Calculated properties

When Nb6CsTe8 (10-10) (P-3) is calculated with the study of adsorption in HSE06+D4 (starting from r2SCAN+rVV10's structures), the adsorption energy of CO by HSE06+D4 is -2.59 eV.